Simulation summary

crystal; space group; theory; remark; highest Γ-point phonon frequency [cm-1]
sodium zinc phosphate; P2_1/c, no. 14; r²SCAN; without LO-TO splitting; 1151
LiCo5S8; F-43m, no. 216; r²SCAN; without LO-TO splitting; 460
HgAsP; P3m1, no. 156; r2SCAN+rVV10; without LO-TO splitting; 429
Ta2S3; P6_322, no. 182; r²SCAN; without LO-TO splitting; 420
cubic perovskite strontium metasilicate; -; r²SCAN; without LO-TO splitting; 635
B1 hafnium nitride; -; r²SCAN; without LO-TO splitting; 492
BaV(SO4)2; R-3; r2SCAN+U; without LO-TO splitting; 1162
BaMg3(CO3)4; R32; r²SCAN; without LO-TO splitting; 1545
V(BF4)F; C2/c, no. 15; r2SCAN+U; "has imaginary modes; without LO-TO splitting"; 1106
CrP2S6; R3; r2SCAN+rVV10; without LO-TO splitting; 560
AgZnInF6; P-31c, no. 163; r²SCAN; without LO-TO splitting; 476
LuBiO4; P2_1/c, no. 14; r²SCAN; without LO-TO splitting; 673
Y3CoO6; Cmc2_1, no. 36; r2SCAN+U; without LO-TO splitting; 650
K2Al2Sb2O7; P-3m1; r²SCAN; without LO-TO splitting; 1002
Co5Ge; Cmmm, no. 65; r²SCAN; without LO-TO splitting; 266
BaHg2O2Cl2; P4/mbm, no. 127; r²SCAN; without LO-TO splitting; 547